one H2O molecule on free-standing monolayer h-BN with a triangular nine-atom hole (six B and three N) whose 9 rim atoms each carry one H, in its physisorption well on the way in; HSE06-D3(BJ) on r2SCAN+rVV10 geometries; calculated gap between the filled and empty levels at Γ (in a periodic sheet of 96 atoms) 5.23 eV
one He atom on free-standing monolayer h-BN with a ten-atom hole (two fused rings) whose 8 rim atoms each carry one H, TS geometry for translocation, relaxed defect not the same on both sides, one termed the upper side; HSE06-D3(BJ) on r2SCAN+rVV10 geometries; calculated gap between the filled and empty levels at Γ (in a periodic sheet of 94 atoms) 5.63 eV